Computed values

Task: estimate the DFT-PBEsol result for Pd<sub>12</sub>Fe<sub>2</sub>ZnMg (space group I4/mmm, #139).
Answer: theoretical density 10.78 g cm⁻³, mean nearest-neighbour (NN) spacing 2.685 Å, lattice parameter along the a axis 5.446 Å, c lattice constant 15.36 Å, mean bond length at the Mg site for 12-fold coordination 2.748 Å and mean bond length at the Zn site for 12-fold coordination 2.736 Å

Task: estimate the HSEsol result for Ag<sub>4</sub>BaSb<sub>2</sub> (space group P4<sub>2</sub>/mnm, #136).
Answer: density of states N(E) averaged over approximately E<sub>F</sub> ± 0.4 eV 0.173 states/eV per atom

Task: estimate the HISS result for a (11-20)-cut slab of InCdPSe (approximately 8 Å thick, indexed in the ordered unit cell, with As on the outermost P sites).
Answer: computed E<sub>g</sub>^dir 2.379 eV

Q: What does r²SCAN+SOC give for the (110) surface plane of Zn<sub>2</sub>AgSc (space group Fm-3m, #225) (18.0 Å thick film)?
A: The WF is 4.0 eV.

Task: estimate the DFT-PBEsol result for fcc Fe (space group Fm-3m, #225).
Answer: spin polarisation in the vicinity of the Fermi level -34.00 %

Task: estimate the HSE03 result for a sheet of NbMoS3Se (space group Pm) (1 layer).
Answer: computed bandgap energy 0.0 eV

Task: estimate the DFT-PBEsol result for Ni<sub>2</sub>Fe<sub>2</sub>Zr<sub>7</sub>Hf<sub>5</sub> (space group C2, #5).
Answer: volume 19 Å3/atom

Q: What does GFN1-xTB (tight binding) give for AlGe<sub>13</sub>C<sub>2</sub> (space group Cm, #8) (two dopants in close proximity) (remark: doubtful: it includes the strain energy of another functional's geometry)?
A: The energy of the pair relative to the two isolated defects is 0.480 eV.

Task: estimate the MACE-MPA-0 (machine-learned potential) result for BaPb2S3 (space group P-3m1).
Answer: elastic stiffness constant C<sub>44</sub> 32.89 GPa and Poisson's ratio (Voigt–Reuss–Hill average) 0.270

Q: What does EAM (force field) give for the (10-11) surface plane of Au<sub>2</sub>Pt<sub>3</sub> (space group R-3m, #166) (9.7 Å thick film)?
A: The specific surface energy is 1.0 J/m².

Task: estimate the DFT-HSE06 result for Au at the Zn position in ZnCd<sub>3</sub>S<sub>3</sub>Te (space group P3m1, #156) (1 of 4 replaced).
Answer: computed HOMO-LUMO energy gap ΔE<sub>HL</sub> 0.000 eV

Q: What does r²SCAN+D3(BJ)-ATM give for SnCuZr (space group P6<sub>3</sub>mc, #186)?
A: The computed bandgap energy is 0.0 eV.

Task: estimate the DFT-PBEsol result for the (110) surface plane of CuAsO<sub>4</sub> (space group I4<sub>1</sub>md, #109) (6.7 Å thick film).
Answer: IP 7.6 eV

Task: estimate the DFT-HSE06 result for the (001) surface plane of Ga<sub>6</sub>Ti<sub>5</sub>Hf (space group Immm, #71) (17.9 Å thick film) (remark: doubtful: it includes the strain energy of another functional's geometry).
Answer: specific surface energy 1.7 J/m²

Task: estimate the DFT-HSE06 result for the (010) surface plane of Hg<sub>2</sub>MgSeTe<sub>2</sub> (space group Cm, #8) (6.8 Å thick film).
Answer: mean nearest-neighbour (NN) spacing 2.656 Å, slab thickness between the outermost nuclei 5.040 Å and minimum distance between any two atoms 2.515 Å

Q: What does DFT-PBEsol give for HfSr<sub>2</sub>S<sub>4</sub> (space group Pbam, #55)?
A: The directional harmonic mean hole mass ⟨1/m<sub>h</sub>*⟩⁻¹ is 0.561 mₑ, the G<sub>VRH</sub> is 31.26 GPa, the VRH-averaged elastic modulus E is 79.34 GPa, the Poisson's ratio (Voigt–Reuss–Hill average) is 0.269 and the aggregate compressional wave velocity V<sub>P</sub> is 4.565 km s⁻¹.